First-principles data

ZrSnTe4, ultrathin sheet by PBEsol → work function 5.29 eV
Nb2W2Mo (C2/m), (100) surface, 6.5 Å film by LDA → work function 3.81 eV
Sb (antimony), (10-11) thin film, ca. 11 Å thick, outermost antimony exchanged for tin by PBE (remark: doubtful: the cells may differ in a second way, such as a distortion that only some of them made, so their differences needn't come from the stated change) → work function 4.38 eV
(110)-oriented TiCrN2 surface (P4/mmm, #123), 4.2 Å thick film by PBE → work function 3.15 eV